Computed values

r²SCAN+rVV10 gives a free-standing (011) slab of monoclinic (P21/c) HfO₂ with 8 cation layers (2 Cl in place of one O, substitution density 1 per 37 Å² on each surface) (remark: not checked against measurements) a percent change in the distance between cation planes 1 and 2 with respect to the bulk (counting inward from each surface and averaging the two) of -4.1 %, a percent change in the distance between cation planes 2 and 3 with respect to the bulk (counting inward from each surface and averaging the two) of 0.7 %, a percent change in the distance between cation planes 3 and 4 with respect to the bulk (counting inward from each surface and averaging the two) of -0.3 % and a percent change in the distance between cation planes 4 and 5 with respect to the bulk (counting inward from each surface and averaging the two) of 0.8 %.
r²SCAN + T-matrix and Boltzmann transport gives the Co_Ga defect in IGZO (R3m) (1 × 10²⁰ neutral defects per cm³, each with 2 unpaired electrons, ordered configuration, averaged over crystal directions) (remark: this method missed its lab check; leaves out scattering by the defect's spin or reorientation; the real, disordered material conducts heat much less well) a 300 K lattice thermal conductivity with phonon MFPs boundary-limited to 20 nm of 5.64 W m⁻¹ K⁻¹, a 300 K lattice thermal conductivity with phonon MFPs boundary-limited to 100 nm of 10.2 W m⁻¹ K⁻¹ and a 300 K lattice thermal conductivity with phonon MFPs boundary-limited to 1000 nm of 17.3 W m⁻¹ K⁻¹.
r2SCAN predicts that interstitial C in alpha-quartz SiO2 (P3221) (charge +2) (remark: such values missed their lab check; metastable, as the same atoms form a lower defect) has an initial-state chemical shift of the oxygen 1s binding energy for one atom 1.7 Å from the centre of the defect, referenced to the perfect lattice of 4.17 eV, an initial-state chemical shift of the oxygen 1s binding energy for one atom 1.9 Å from the centre of the defect, referenced to the perfect lattice of 2.54 eV, an initial-state O 1s core-level binding-energy shift relative to the perfect crystal (single atom 2.0 Å from the defect center, lower value of the 2 inequivalent sites at that distance) of 2.56 eV, an initial-state O 1s core-level binding energy shift relative to the pristine crystal for an atom 2.0 Å from the defect center (higher value of 2 inequivalent site types at that distance) of 4.36 eV, an initial-state chemical shift of the oxygen 1s binding energy for one atom 2.6 Å from the centre of the defect, referenced to the perfect lattice of 4.29 eV and an initial-state chemical shift of the oxygen 1s binding energy for one atom 3.1 Å from the centre of the defect, referenced to the perfect lattice of 2.20 eV.
r²SCAN ΔSCF on r²SCAN+rVV10 geometries predicts that a C atom (in C6H6N; bonded to H and 2 C, and to Mo of the surface; C-C 1.43 to 1.45 Å, C-surface Mo 2.39 Å) of the adsorbed product of the step aniline → NHPh* + H* (aniline dissociates at a bond to H) on bare Mo(110) (coverage 0.89 per nm²) (remark: its lab check passed, but had no case like this; the product may have lower forms) has an EB(C 1s) (EF = 0, calibrated to one experimental line) of 284.51 eV.
RPBE//r²SCAN+rVV10 predicts that the reaction C2H4(g) → C2H4* (addition to dangling bonds; one C atom bonds to each site) at the two atoms of the upper terrace's last dimer (bare Si and bare Si) on clean Si(001)-2×1 with rebonded SB steps (4.73 nm² cell) (remark: not checked against measurements; the steps were kept buckled, though a level form with spins is lower in some methods) has an energy of adsorption before reaction, with negative values for bound states of -0.13 eV and an energy of the product relative to the separated reactants of -1.64 eV.
RPBE//rev-vdW-DF2 predicts that the ring-opening step cyclo[C(C)CCCHCHCH]* -> CCCHCHCHCC* on the Ru(101̄5) surface has an activation barrier relative to the adsorbed reactant of 0.90 eV.